{"compound": "orthorhombic La4 O4 S1 Se2", "space_group": "Amm2", "method": "r²SCAN", "density ρ [g/cc]": 5.90, "signed distance to the hull of all other phases (positive above) [meV atom⁻¹]": 2, "cohesive energy [eV/atom]": 6.32}
{"compound": "orthorhombic Rb2 S4 Zn3", "space_group": "Ibam", "system": "(001) slab", "method": "r²SCAN", "γ_surf [J/m^2]": 0.31}
{"compound": "orthorhombic Cl1 Er3 O4", "space_group": "Cmcm", "method": "r²SCAN", "formation energy per atom [eV/atom]": -3.77}
{"compound": "tetragonal Ge2 Hg1 Mg1 P4", "space_group": "I-4", "system": "(213) slab", "method": "r2SCAN+rVV10", "remark": "may be polar", "γ_surf [J/m^2]": 0.95}
{"compound": "tetragonal Ge1 O9 V3", "space_group": "P4/ncc", "method": "r2SCAN+U", "density ρ [g/cc]": 3.37, "signed distance to the hull of all other phases (positive above) [meV atom⁻¹]": 35}
{"compound": "orthorhombic YCrO3", "system": "temperature: 300, grain: 20, mass of: O, mass: 71.0", "method": "Boltzmann equation in r2SCAN, with O's mass set to 71", "remark": "without scattering by spins", "average lattice thermal conductivity at 300 K (BTE, r2SCAN) with the atomic mass of one element changed [W/mK]": 6.91, "phonon thermal conductivity κ_ph in the highest-κ direction at 300 K, from the Boltzmann equation with r2SCAN and a modified mass for one element [W/mK]": 7.09, "lattice thermal conductivity along the least conductive direction at 300 K (BTE, r2SCAN, one element's atomic mass modified) [W/mK]": 6.79, "ratio of maximum to minimum directional lattice thermal conductivity at 300 K from the Boltzmann transport equation with r2SCAN and an altered atomic mass for one element": 1.04, "direction-averaged κ_L at 300 K without isotope scattering (r2SCAN phonon BTE, modified atomic mass for one element) [W/mK]": 6.97, "κ_L along a at 300 K (BTE, r2SCAN, one element's mass modified) [W/mK]": 7.09}
{"compound": "InZr3N2", "space_group": "P63/mmc", "method": "anisotropic Eliashberg theory in r2SCAN", "T_c (anisotropic Eliashberg, r2SCAN) [K]": 7.3}
{"compound": "orthorhombic As2 Ca1 Gd1 Pd2", "space_group": "Pmn2_1", "system": "(120) slab", "method": "r²SCAN", "remark": "perhaps lowered by a distortion", "γ_surf [J/m^2]": 0.89}
{"compound": "CaMnO3", "space_group": "Pnma", "system": "gap: HSE06, wavelength: 248, period: 100, width: 30, height: 150", "method": "Meep, on r2SCAN with the gap of HSE06", "wire grid polarizer contrast ratio at 248 nm [dB]": 37.1, "wire grid polarizer transmission (248 nm) [%]": 43}
{"compound": "rhombohedral Al1 Cd1 Sb1 Se1", "space_group": "R3m", "method": "r2SCAN+rVV10", "formation energy per atom [eV/atom]": -0.51}
{"compound": "hexagonal Mn1 Ru3", "space_group": "P6_3/mmc", "system": "j: 1.2, double counting: fixed, bands: r2scan, kelvin: 600", "method": "r2SCAN+DMFT at 600 K with J = 1.2 eV and a fixed double counting", "relative resistivity variation (assumed scattering rate 1/τ → 0.1/τ) [%]": 20, "DMFT power factor in the paramagnetic state at 600 K [μW/(cm K²)]": 0.0, "paramagnetic DMFT electronic thermal conductivity at 600 K [W/mK]": 28.4}
{"compound": "monoclinic Cd3 In2 S6", "space_group": "Cm", "system": "carriers: holes", "method": "a thermal average over PBEsol's bands (fitted to HSE06's, with spin-orbit coupling)", "hole conductivity effective mass (HSE06 bands) [m0]": 1.030}
{"compound": "Nb2Fe3Co", "space_group": "P63/mmc", "system": "(20-21) surface", "method": "r²SCAN", "γ_surf [J/m^2]": 2.69}
{"compound": "orthorhombic Ge1 Mn2 Ni5", "space_group": "Pbam", "system": "(041) slab", "method": "r²SCAN", "γ_surf [J/m^2]": 1.84}
{"compound": "tetragonal Be1 Cd1 Te2", "space_group": "P-4m2", "method": "an independent-particle absorption spectrum (r2SCAN+rVV10, shifted to HSE06's gap)", "calculated absorption onset offset E_onset − E_g [eV]": 0.20, "birefringence at 589 nm": 0.063, "real refractive index (589 nm)": 2.91}
{"compound": "rocksalt BaO", "method": "a model fitted to full electron-phonon transport (PBEsol, on bands fitted to HSE06's, with spin-orbit coupling)", "optimal orientation-averaged p-type S²σ from a model fitted to full e-ph matrix elements [μW/(cm K²)]": 6.4}
{"compound": "CsCl-type RhZn", "method": "r²SCAN", "density ρ [g/cc]": 10.48, "signed distance to the hull of all other phases (positive above) [meV atom⁻¹]": -41, "cohesive energy [eV/atom]": 3.87, "Fermi-level density of states [per eV per atom]": 0.47}
{"compound": "tetragonal Mg1 Tb2", "space_group": "I4/mmm", "method": "r²SCAN", "density ρ [g/cc]": 6.46, "Fermi-level density of states [per eV per atom]": 0.95}
{"compound": "rhombohedral Lu6 O12 W1", "space_group": "R-3", "method": "DD-r2SCANH with spin-orbit coupling", "E_g^dir − E_g (DD-r2SCANH) [eV]": 0.07}
{"compound": "cubic Ca3 Pb1 Se4", "space_group": "Pm-3m", "method": "strained cells' stresses (r2SCAN+rVV10)", "longitudinal modulus C_L as entered in AMSET [GPa]": 98}
{"compound": "tetragonal La1 Os1 Si3", "space_group": "I4mm", "method": "r²SCAN", "formation energy per atom [eV/atom]": -0.67}
{"compound": "ScRe2", "space_group": "P63/mmc", "method": "r²SCAN", "net magnetic moment μ [μB/atom]": 0.00}
{"compound": "orthorhombic Ba3 O7 Sr4", "space_group": "Immm", "method": "HSE06", "static dielectric constant ε_0": 37.6}
{"compound": "triclinic O6 Sb1 Ta1 Ti1", "space_group": "P-1", "method": "r²SCAN", "density ρ [g/cc]": 6.71, "signed distance to the hull of all other phases (positive above) [meV atom⁻¹]": 8, "cohesive energy [eV/atom]": 6.30}